Simulation summary

## YBiCu2Te4 (P2/m)
N12 results
hole effective mass (harmonic mean over directions): 0.474 m_0
median of the energy distribution of optical transitions: 2.784 eV

## MgZn3STe3 (Amm2), -1% uniaxial strain along [100]
BLYP results
hole effective mass (harmonic mean over directions): 0.242 m_0

## C6H6In2F2S4 (No. 2), at p = 1 GPa
r²SCAN+D3(BJ)-ATM+SOC results
remark: doubtful
hole effective mass (harmonic mean over directions): 3.567 m_0

## Mg2Zn4Se5Te (No. 8)
GLLB-SC results
hole effective mass (harmonic mean over directions): 0.394 m_0

## C20H16Br2 (P-1), at 1.5 GPa
vdW-DF2 results
remark: doubtful
hole effective mass (harmonic mean over directions): 3.402 m_0

## face-centered cubic Ar, at p = 4 GPa
rVV10 results
remark: doubtful
hole effective mass (harmonic mean over directions): 1.488 m_0

## CBr2Se4 (No. 33), uniaxial [010] strain of +1.5%, laterally clamped
rVV10 results
remark: doubtful: it relaxed to a cell whose proportions differ from the given one's by over 8%
hole effective mass (harmonic mean over directions): 2.961 m_0
ΔE vs. the undeformed cell: 0.339 meV atom⁻¹
stress along the uniaxial loading direction (positive for tension): 0.261 GPa

## InGa2AlSb4 (I-4)
SCAN results
hole effective mass (harmonic mean over directions): 0.060 m_0

## Ba3GeS4 (P4/mmm)
WC results
hole effective mass (harmonic mean over directions): 0.396 m_0

## Mg5SnS4Te2 (No. 156)
TASK results
hole effective mass (harmonic mean over directions): 0.582 m_0

## RbTaO3 (Pm-3m)
DFT (PBEsol) results
remark: doubtful
hole effective mass (harmonic mean over directions): 1.408 m_0

## CsYMnCl6 (No. 163)
DFT (PBEsol) results
remark: doubtful
hole effective mass (harmonic mean over directions): 4.428 m_0

## orthorhombic acetic acid (C2H4O2)
rVV10 results
remark: doubtful
hole effective mass (harmonic mean over directions): 4.225 m_0

## SrNiF6 (No. 148)
DFT (PBEsol) results
remark: doubtful
hole effective mass (harmonic mean over directions): 4.085 m_0

## Al4BPAs4 (Imm2)
DFT (PBEsol) results
hole effective mass (harmonic mean over directions): 0.253 m_0

## C4H6N4O3S2 (No. 2), (100) biaxial strain, ε = -0.5%
r²SCAN+D4 results
remark: doubtful
hole effective mass (harmonic mean over directions): 6.037 m_0

## hexagonal La2O3, applied [0001]–[1-100] shear of +2.4%
WC results
remark: doubtful
hole effective mass (harmonic mean over directions): 1.540 m_0

## SrBi2O4 (No. 12), (100) in-plane biaxial strain of -3%, no out-of-plane cell relaxation
rev-vdW-DF2 results
remark: doubtful
hole effective mass (harmonic mean over directions): 1.495 m_0

## ZrTi2Pt3Si3 (No. 156), (0001) biaxial strain, ε = +2%
vdW-DF-C09 results
hole effective mass (harmonic mean over directions): 0.645 m_0

## AgAs2BiSe6, 2D form, in the AgP2BiSe6 lattice
AM05 results
hole effective mass (harmonic mean over directions): 0.252 m_0

## C17H15NO4 (No. 1), (001) in-plane biaxial strain of +2%, no out-of-plane cell relaxation
rVV10 results
remark: doubtful
hole effective mass (harmonic mean over directions): 6.692 m_0

## GeMn2F6 (No. 162)
DFT (r2SCAN) results
hole effective mass (harmonic mean over directions): 3.289 m_0
largest local spin magnetic moment μ_spin: 4.607 μB

## KAgZnO2 (C2/m)
DFT (r2SCAN) results
remark: doubtful
hole effective mass (harmonic mean over directions): 0.726 m_0

## Mg2CdGeO4 (No. 8)
DFT (PBEsol) results
remark: doubtful: the gap is so narrow that the bands may be inverted
hole effective mass (harmonic mean over directions): 1.721 m_0